clean (111) surface of platinum, surface Pt atom (bonded to 9 Pt, and to C of the adsorbate; 0.2 Å above the adsorbate-free surface's top heavy atom; one of 2 alike) beside intact adsorbed aniline, adsorbate coverage of 0.94 per nm² / PBEsol ΔSCF on r2SCAN+rVV10 geometries (remark: its lab check passed, but had no case like this) / core-level Pt 4f7/2 binding energy (from the Fermi level, calibrated to one measured line) 71.24 eV / core-level Pt 4f7/2 binding-energy shift (relative to the substrate's own line) 0.18 eV
GaN(0001) with Cl:Ga(top) = 3:4, top Ga atom (originally bonded to 3 N and 2 Cl) carrying 1 Br (the surface has 1 Cl fewer), 1.05 nm² slab cell / r2SCAN+rVV10 (remark: the polar slab has an unscreened field) / Bader charge of the Ga atom 1.63 e / outward displacement of the Ga atom -0.04 Å / length of the Ga atom's shortest bond to the surface 1.94 Å / number of the Ga atom's remaining bonds to the surface 3
α-cristobalite SiO2(101) with 4.9 single silanols per nm², reaction O-H* + SiHMe3 → O-SiMe3* + H2 (first ligand exchange), 1.63 nm² cell / transition-state theory on HSE06-D3(BJ)//r2SCAN+rVV10 with a CCSD(T) cluster correction (remark: r2SCAN+rVV10 missed its lab check on barriers) / log10 of the rate constant of crossing the barrier in s⁻¹ (from the adsorbed state, 300 °C) -3.3 / log10 of the rate constant of crossing the barrier in s⁻¹ (from the adsorbed state, 400 °C) -1.1
amorphous indium-gallium oxide (1:5 In:Ga), O atom (bonded to 2 In and 1 Ga; 3.31 Å from the defect) at interstitial H (charge -1; as a hydroxyl; nearest metals Ga at 2.2 Å, Ga at 2.4 Å, In at 2.7 Å, In at 3.0 Å and Ga at 3.2 Å) / r²SCAN (remark: not checked against measurements; a learned potential made the glass; metals trap two of the electrons, and in HSE06 such forms are almost never as stable as charge +1; includes a lasting rearrangement of the glass; without the cell's charged background, about 0.2 eV higher per unit of positive charge; with the core hole its sign may differ) / initial-state O 1s binding-energy shift (relative to its element's mean in the defect-free film) -0.69 eV / initial-state O 1s binding-energy shift (relative to the same atom without the defect) -0.65 eV
Ge–Si oxidation by H2O2(aq) in SiGe modeled as the GeH2(SiH3)-SiH3 cluster, 1 explicit waters beyond the reactants, c(etchant) = 1 mol/L, multistep oxidation / ωB97M-V/SMD//B3LYP-D4 (remark: this method missed its lab check; the change with temperature is unreliable; ωB97M-V's barriers for Ge and SiGe are far above those from measured etch rates) / Gibbs energy barrier at 80 °C (largest rise from the reactants or any minimum reached first) 149.7 kJ/mol / log10 of the Eyring rate per bond in s⁻¹ (80 °C, 1 mol/L of etchant) -9.3
In-Ga-Zn oxide (amorphous, 10:1:1 metal atomic ratio), O atom (bonded to 3 In and 1 Zn; 3.65 Å from the defect) at an O vacancy (charge +2; the missing O was bonded to 2 In and 1 Zn; nearest metals Zn at 1.9 Å, In at 2.2 Å, In at 2.3 Å, In at 3.2 Å and In at 3.5 Å) / r²SCAN (remark: not checked against measurements; a learned potential made the glass; without the cell's charged background, about 0.2 eV higher per unit of positive charge; with the core hole its sign may differ) / initial-state O 1s binding-energy shift (relative to its element's mean in the defect-free film) 0.20 eV / initial-state O 1s binding-energy shift (relative to the same atom without the defect) -0.11 eV
β-Si3N4 (space group P6_3/m), defect pair of Mg at the Si position and P at the Si position (Mg_Si–P_Si), charge +1, spin 1, about C1 symmetry, nucleus: N with 2 Si at 1.74 Å and 1 Mg at 1.98 Å, with the most spin / r2SCAN on HSE06 geometries (remark: in a test radical the isotropic part was over 25% off the all-electron value) / isotropic ¹⁴N hyperfine coupling a 21.3 MHz / axial ¹⁴N hyperfine coupling b (A∥ = a + 2b) 17.0 MHz
one adsorbed C atom on the bare (110) surface of InP / r2SCAN+rVV10 (remark: this method missed its lab check on barriers; the adatom is only metastable, as it can enter the surface; a lower route may have been missed; a lower site may have been missed; the adatom is metastable, as it's lower once it enters or rearranges the surface; it may sink or react before it hops; the saddle lies beneath the surface) / hopping diffusion barrier in the second easiest direction 1.387 eV